First-principles data

Crystal & Space group & System & Theory & Maximum atom-resolved spin moment [Bohr magnetons] \\
\hline
monoclinic Pt$_{2}$FeNi$_{2}$Si$_{2}$ & C2/m, #12 & FM configuration & DFT-LDA & 1.418 \\